First-principles data

DFT-r2SCAN run on BaAu2Sb2 [P2_1/m] finished: E_form = -0.67 eV atom⁻¹